First-principles data

With PET-OMAD-S (machine-learned potential), we obtain for TaCu3Se3S (R3m) ((11-20) plane strained biaxially by +1%) an energy difference ΔE with respect to the unstrained lattice of 0.992 meV per atom and a ⟨σ_∥⟩ (tension positive) of 0.724 GPa.
Calculations on ordered Ge0.25Si0.75O2 (P2/m) ((010) plane strained biaxially by -1%) with rigid-ion Morse (force field) yield an energy difference ΔE with respect to the unstrained lattice of 2.398 meV per atom and a ⟨σ_∥⟩ (tension positive) of -4.565 GPa.
With SevenNet-0+D3(BJ) (machine-learned potential), we obtain for 24R-SiC (+2.4% shear, axes [0001] and [1-100]) an energy difference ΔE with respect to the unstrained lattice of 1.970 meV per atom and a τ of 2.561 GPa.
Calculations on WTiNa2O6 (R3) ([11-20] axis strained uniaxially by -0.5%) with DFT (PBE) yield an energy difference ΔE with respect to the unstrained lattice of 0.134 meV per atom and a σ (uniaxial, tension positive) of -0.671 GPa.
Calculations on Pt2SnS6 (P-3m1) ((0001) plane strained biaxially by +1%) with PET-OMat-S+D3(BJ) (machine-learned potential) yield an energy difference ΔE with respect to the unstrained lattice of 2.260 meV per atom and a ⟨σ_∥⟩ (tension positive) of 1.879 GPa.
Calculations on Li2NaF3 (I4/mmm) ([001] axis strained uniaxially by -2%) with DFT (PBE) yield an energy difference ΔE with respect to the unstrained lattice of 1.445 meV per atom and a σ (uniaxial, tension positive) of -1.970 GPa.
With PBE+D3(BJ), we obtain for Sn4ZrS8Se2 (P3m1) ((0001) in-plane biaxial strain of +1.5%, no out-of-plane cell relaxation) an energy difference ΔE with respect to the unstrained lattice of 4.664 meV per atom and a ⟨σ_∥⟩ (tension positive) of 2.171 GPa.
Calculations on MnNaO2 (P-1) ([001] axis strained uniaxially by +1%) with PET-OMat-S (machine-learned potential) yield an energy difference ΔE with respect to the unstrained lattice of 0.525 meV per atom and a σ (uniaxial, tension positive) of 1.442 GPa.